Within detailed balance with unit sticking on r2SCAN+rVV10//rev-vdW-DF2, Al(N(CH3)2)2(acac) adsorbed on Al-terminated Ni2Al3(10-11) (acac: acetylacetonate) (remark: the same calculation in rev-vdW-DF2 missed its lab check on binding energies) is found to have a log10 k_des (s⁻¹) at 200 °C of -18.7, a log10 k_des (s⁻¹) at 300 °C of -11.7 and a log10 k_des (s⁻¹) at 400 °C of -6.7.
NO adsorbed on Al/Cu-terminated η2-CuAl(001) (axes b < c < a) was studied in detailed balance with unit sticking on RPBE//rev-vdW-DF2 (remark: the same calculation in rev-vdW-DF2 missed its lab check on binding energies), where its log10 k_des (s⁻¹) at 200 °C equals -1.6, its log10 k_des (s⁻¹) at 300 °C equals 1.6 and its log10 k_des (s⁻¹) at 400 °C equals 3.9.
Within detailed balance with unit sticking on RPBE//rev-vdW-DF2, ZrBr4 adsorbed on Al-terminated D023-ZrAl3(110) (remark: the same calculation in rev-vdW-DF2 missed its lab check on binding energies) is found to have a log10 k_des (s⁻¹) at 200 °C of 6.3, a log10 k_des (s⁻¹) at 300 °C of 8.2 and a log10 k_des (s⁻¹) at 400 °C of 9.5.
Within detailed balance with unit sticking on rev-vdW-DF2, CH3CH(CH3)CH3 adsorbed on the Al/Ru-terminated RuAl(110) surface (remark: this method missed its lab check on binding energies) is found to have a log10 k_des (s⁻¹) at 200 °C of 9.6, a log10 k_des (s⁻¹) at 300 °C of 10.6 and a log10 k_des (s⁻¹) at 400 °C of 11.3.
Within detailed balance with unit sticking on r2SCAN+rVV10//rev-vdW-DF2, SiH(CH3)3 adsorbed on Pt(111) (remark: the same calculation in rev-vdW-DF2 missed its lab check on binding energies) is found to have a log10 k_des (s⁻¹) at 200 °C of 8.4, a log10 k_des (s⁻¹) at 300 °C of 9.6 and a log10 k_des (s⁻¹) at 400 °C of 10.4.
Al(CH2CHCH2)(CH3)2/NiAl(100) (Al-terminated) was studied in detailed balance with unit sticking on RPBE//rev-vdW-DF2 (remark: the same calculation in rev-vdW-DF2 missed its lab check on binding energies), where its log10 k_des (s⁻¹) at 200 °C equals 4.8, its log10 k_des (s⁻¹) at 300 °C equals 7.3 and its log10 k_des (s⁻¹) at 400 °C equals 9.1.
Within detailed balance with unit sticking on r2SCAN+rVV10//rev-vdW-DF2, Al(N(CH3)2)2(Me-amd) adsorbed on Al/Cu-terminated θ-CuAl2(101) (Me-amd: N,N'-dimethylacetamidinate) (remark: the same calculation in rev-vdW-DF2 missed its lab check on binding energies) is found to have a log10 k_des (s⁻¹) at 200 °C of -3.4, a log10 k_des (s⁻¹) at 300 °C of 1.1 and a log10 k_des (s⁻¹) at 400 °C of 4.2.
Within detailed balance with unit sticking on rev-vdW-DF2, RhCl(CO)2 adsorbed on Rh(100) (remark: this method missed its lab check on binding energies; some starts fell apart, so it may be short-lived) is found to have a log10 k_des (s⁻¹) at 200 °C of -24.6, a log10 k_des (s⁻¹) at 300 °C of -17.2 and a log10 k_des (s⁻¹) at 400 °C of -12.1.